r2SCAN+rVV10 gives amorphous Al59Sc34Hf7 oxide (remark: a learned potential made the glass) a mean Born charge (Al) of 2.85 e, a mean Born charge (Hf) of 4.73 e, a mean Born charge (O) of -2.10 e and a mean Born charge (Sc) of 3.58 e.
r2SCAN+rVV10 predicts that amorphous In66Sn23Al11 oxide (remark: a learned potential made the glass) has a mean Born charge (Al) of 2.85 e, a mean Born charge (In) of 3.28 e, a mean Born charge (O) of -2.10 e and a mean Born charge (Sn) of 3.96 e.